Computed values

1. Fe5GeSi4 (space group P212121): r2SCAN mass density 6.84 g/cm³, energy above the convex hull of competing phases 54 meV per atom, N(EF) 0.41 per eV per atom
2. Ba2GaSe3 (space group C2): r2SCAN mass density 4.53 g/cm³, energy above the convex hull of competing phases 84 meV per atom, cohesion energy 4.16 eV atom⁻¹
3. FeCo2Pt3 (space group Cmmm): r2SCAN mass density 15.45 g/cm³, energy above the convex hull of competing phases 12 meV per atom, cohesion energy 5.42 eV atom⁻¹, N(EF) 0.65 per eV per atom
4. PmScSiO5 (space group C2/c): r2SCAN mass density 4.97 g/cm³, energy above the convex hull of competing phases 28 meV per atom
5. Mn2Co4Ga (space group R-3m): r2SCAN mass density 8.55 g/cm³, energy above the convex hull of competing phases 10 meV per atom, cohesion energy 4.21 eV atom⁻¹, N(EF) 0.46 per eV per atom
6. CaScCF (space group P4/nmm): r2SCAN mass density 3.34 g/cm³, energy above the convex hull of competing phases 185 meV per atom, cohesion energy 5.37 eV atom⁻¹, N(EF) 0.16 per eV per atom
7. Bi2CoTe5 (space group P1): r²SCAN+rVV10 mass density 7.52 g/cm³, energy above the convex hull of competing phases 38 meV per atom, cohesion energy 3.03 eV atom⁻¹, N(EF) 0.15 per eV per atom
8. AlGe3N5 (space group Pmn21): r2SCAN mass density 4.93 g/cm³, energy above the convex hull of competing phases 86 meV per atom, cohesion energy 4.76 eV atom⁻¹
9. Al6B (space group P-3m1): r2SCAN mass density 2.81 g/cm³, energy above the convex hull of competing phases 22 meV per atom, cohesion energy 3.95 eV atom⁻¹, N(EF) 0.31 per eV per atom
10. Y2Mn2O5 (space group I4/mmm): r²SCAN+U mass density 4.25 g/cm³, energy above the convex hull of competing phases 243 meV per atom
11. PtRh2Se5 (space group P-1): r²SCAN+rVV10 mass density 8.50 g/cm³, energy above the convex hull of competing phases 24 meV per atom, cohesion energy 4.38 eV atom⁻¹, N(EF) 0.17 per eV per atom
12. NaSmUO5 (space group P21/c): r2SCAN mass density 7.14 g/cm³